First-principles data

PET-OMAD-S (machine-learned potential) run on Ta3NbC4 (Pm-3m) finished: ΔHf = -0.68 eV per atom
rVV10 run on Nb4C3N (Pm-3m) finished: volume per atom = 11.6 Å³/atom
PW91 run on Ti2GeO6 (C2) (remark: doubtful: it includes the strain energy of another functional's geometry) finished: E_mix (ref. GeO2 and TiO2, both P3121) = -1.954 meV/atom
rev-vdW-DF2 run on PdBr2 (R-3m), isolated sheet, 1 layer finished: nearest-neighbor distance averaged over all atoms = 2.637 Å, vertical height h between the lowest and highest atoms = 2.991 Å, a-axis lattice constant = 3.763 Å
GGA-PBEsol run on W3MoB8 (P3m1) finished: a-axis lattice constant = 3.004 Å, c-axis length = 13.92 Å
PBEsol+D3(BJ) run on 2H-CdI2 (P-3m1), isolated sheet, 1 layer finished: energy of cleavage = 0.40 J/m2
WC run on AuCu5, (001)-oriented film, about 13 Å thick ({111} on the underlying cubic axes) finished: calculated bandgap energy = 0.00 eV
revTPSS run on cubic PdSe2, tellurium incorporated on the selenium sublattice (Te_{Se}), 1 in 16 (remark: doubtful: it includes the strain energy of another functional's geometry) finished: ΔE_sub = -0.03 eV
r²SCAN run on cubic ZrC, (001) surface plane, 7.0 Å film finished: calculated bandgap energy = 0.00 eV
DFT-LDA run on TaRe (Cmmm) finished: a-axis lattice constant = 3.145 Å, cell parameter along the b axis = 4.517 Å, c-axis length = 4.396 Å
PBE+D3 run on ordered Mg0.5Zn0.5Se (P3m1) (remark: doubtful: it includes the strain energy of another functional's geometry) finished: ΔHf = -0.97 eV per atom
HSE06@PBE run on LiOH (P4/nmm), isolated sheet, 3 layers finished: calculated min. direct gap = 5.528 eV